Computed values

According to r2SCAN+rVV10, amorphous La<sub>0.61</sub>Al<sub>0.29</sub>Ba<sub>0.1</sub>O<sub>0.866</sub>N<sub>0.389</sub> (remark: a learned potential made the glass) has an electronic dielectric constant of 4.68 and an ε<sub>s</sub> of 24.2.
According to r2SCAN+rVV10, amorphous In<sub>9</sub>Ge<sub>38</sub>Se<sub>53</sub> (remark: a learned potential made the glass) has an electronic dielectric constant of 12.4 and an ε<sub>s</sub> of 28.9.
At the r2SCAN+rVV10 level, amorphous Si<sub>31</sub>As<sub>24</sub>Se<sub>45</sub> (remark: a learned potential made the glass) shows an electronic dielectric constant of 6.43 and an ε<sub>s</sub> of 8.42.
At the r2SCAN+rVV10 level, amorphous In<sub>17</sub>As<sub>29</sub>Se<sub>54</sub> (remark: a learned potential made the glass) shows an electronic dielectric constant of 8.93 and an ε<sub>s</sub> of 16.1.
At the r2SCAN+rVV10 level, amorphous (Ta<sub>2</sub>O<sub>5</sub>)<sub>0.439</sub>(ZrO<sub>2</sub>)<sub>0.561</sub> (remark: a learned potential made the glass) shows an electronic dielectric constant of 4.38 and an ε<sub>s</sub> of 19.7.
At the r2SCAN+rVV10 level, amorphous Y<sub>0.37</sub>Si<sub>0.33</sub>Al<sub>0.3</sub>O<sub>1.317</sub>N<sub>0.232</sub> (remark: a learned potential made the glass) shows an electronic dielectric constant of 3.32 and an ε<sub>s</sub> of 12.0.
At the r2SCAN+rVV10 level, amorphous (SiO<sub>2</sub>)<sub>0.53</sub>(CaO)<sub>0.47</sub> (remark: a learned potential made the glass) shows an electronic dielectric constant of 2.64 and an ε<sub>s</sub> of 8.60.
According to r2SCAN+rVV10, amorphous Al92Sc8 oxide (remark: a learned potential made the glass) has an electronic dielectric constant of 2.92 and an ε<sub>s</sub> of 8.81.